Formula	Space group	System	Theory	Remark	Formation energy E_f [eV]	experiment
ordered Sc0.8Al0.2N	#166	neutral aluminum-on-scandium antisite defect (Al_Sc) (site 1 of 2), 40-atom cell, from the pure elements	PBEsol	doubtful: it includes the strain energy of another functional's geometry	2.42	-
In3GaP3As	#160	neutral missing arsenic atom (v_As), 32-atom cell, from the pure elements	PET-OMat-S (machine-learned potential)	-	1.86	-
demicheleite-(I) (bismuth sulfide iodide)	-	neutral bismuth-on-sulfur antisite defect (Bi_S), 24-atom cell, from the pure elements	r2SCAN+D3(BJ)	-	2.11	-
ordered Ga0.2Al0.8P	#8	neutral missing aluminum atom (v_Al) (site 3 of 4), 30-atom cell, from the pure elements	r2SCAN+D3(BJ)	doubtful: it includes the strain energy of another functional's geometry	5.68	-
MgPbZr2S6	#6	neutral interstitial lead (Pb_i), 30-atom cell, from the pure elements	LDA	doubtful: it includes the strain energy of another functional's geometry	0.07	-
HfSnO4	#216	neutral missing oxygen atom (v_O), 24-atom cell, from the pure elements	PBE	-	3.59	-
α-NaFeO2-type sodium indate	#166	neutral missing sodium atom (v_Na), under +2.4% of biaxial strain in the (0001) plane (on the ordered crystal's own axes), 28-atom cell, from the pure elements	PBE+D4	doubtful: it includes the strain energy of another functional's geometry	4.17	-
La4BiSb3	#221	neutral missing lanthanum atom (v_La) (next to 6 Sb), 32-atom cell, from the pure elements	PBEsol+D3	doubtful: it includes the strain energy of another functional's geometry	5.94	-
ordered GaP0.4As0.6	#8	neutral missing phosphorus atom (v_P), 30-atom cell, from the pure elements	LDA	doubtful: it includes the strain energy of another functional's geometry	3.44	-
ordered Mg0.375Zn0.625O	#8	neutral missing oxygen atom (v_O) (site 4 of 6), 32-atom cell, from the pure elements	PBEsol	doubtful: it includes the strain energy of another functional's geometry	4.20	-
NbSbO5	#9	neutral missing oxygen atom (v_O) (next to 1 Nb and 2 Sb), 28-atom cell, from the pure elements	SevenNet-l3i5 (machine-learned potential)	-	2.84	-
Na2Li2TeSe	#160	neutral missing tellurium atom (v_Te), 24-atom cell, from the pure elements	PBE+D3(BJ)	doubtful: it includes the strain energy of another functional's geometry	3.25	-
LiZnPS4	I-4	neutral Zn-on-P antisite, 35-atom cell, from the pure elements	PBEsol	-	3.63	-
In4AlP3As2	#8	neutral indium-on-arsenic antisite defect (In_As) (site 2 of 2), 30-atom cell, from the pure elements	PBEsol	-	2.12	-
Li2AgAlN2	Pmn21	neutral Ag vacancy, 24-atom cell, from the pure elements	MACE-MPA-0 (machine-learned potential)	-	-0.79	-
Sn2S2TeSe	P3m1	neutral Sn-on-Te antisite (site 2 of 2), 36-atom cell, from the pure elements	PBE+D3(BJ)	-	-0.34	-
ordered Ta0.5Nb0.5N	#164	neutral missing nitrogen atom (v_N) (next to 6 Nb), 32-atom cell, from the pure elements	PET-OMat-S (machine-learned potential)	-	1.95	-
ordered Hf0.5Zr0.5O2	#11	neutral interstitial hydrogen (H_i), 24-atom cell, from the pure elements	PBEsol	-	2.63	-
R8 Si	R-3	neutral Si vacancy (site 1 of 2), 32-atom cell, from the pure elements	SevenNet-l3i5 (machine-learned potential)	-	1.48	-
rock-salt NaF	Fm-3m	neutral H interstitial, 32-atom cell, F-rich	r²SCAN	doubtful: it includes the strain energy of another functional's geometry	3.06	-
SnGeSi	#156	neutral missing germanium atom (v_Ge) (next to 1 Ge and 3 Sn), 24-atom cell, from the pure elements	PBE	-	1.47	-
InScO3	#155	neutral missing oxygen atom (v_O) (site 1 of 2), 40-atom cell, from the pure elements	PBE	-	3.86	-
GeSi2	P3m1	neutral Ge vacancy (site 3 of 4), 48-atom cell, Ge-rich	LAK	doubtful: it includes the strain energy of another functional's geometry	3.91	-
ordered In1.5Al0.5O3	#146	neutral interstitial aluminum (Al_i), 40-atom cell, from the pure elements	MACE-MPA-0 (machine-learned potential)	-	0.70	-
IrCuAl2	#67	neutral missing aluminum atom (v_Al) (12-fold site), 32-atom cell, from the pure elements	r2SCAN+SOC	doubtful: it includes the strain energy of another functional's geometry	2.29	-
fcc hafnium	-	neutral single vacancy (v_Hf), 27-atom cell, from the pure elements	PET-OMat-S (machine-learned potential)	-	1.52	Hf (α (hcp), P63/mmc): vacancy formation energy 2.45 eV
orthorhombic calcium hydride	-	neutral interstitial fluorine (F_i), 24-atom cell, Ca-rich	SevenNet-0 (machine-learned potential)	-	-3.78	-
HfSn2SiO8	#35	neutral missing oxygen atom (v_O) (site 4 of 4), 24-atom cell, from the pure elements	r²SCAN	doubtful: it includes the strain energy of another functional's geometry	4.69	-
ordered MgS0.875Se0.125	#156	neutral missing magnesium atom (v_Mg) (site 8 of 8), 48-atom cell, from the pure elements	PBEsol	-	6.26	-
PtSeTe	#156	neutral selenium-on-tellurium antisite defect (Se_Te), 27-atom cell, from the pure elements	PBE	doubtful: it includes the strain energy of another functional's geometry	-0.15	-
YScIn2N4	P4/mmm	neutral N vacancy (next to 2 In and 4 Y), 32-atom cell, from the pure elements	PET-OMAD-S (machine-learned potential)	-	2.15	-
Y2TaNbO8	#5	neutral missing oxygen atom (v_O) (site 4 of 4), 24-atom cell, from the pure elements	RPBE	doubtful: it includes the strain energy of another functional's geometry	5.77	-